ZrSiS [P4/nmm, #129], S-site Se (Se$_\text{S}$), sublattice concentration 1/8 | PBEsol | substitution energy: 0.59 eV